{"formula": "C12H9N3O2S", "sg": "P-1", "xc": "r²SCAN+rVV10", "calculated band gap E_g [eV]": 3.16}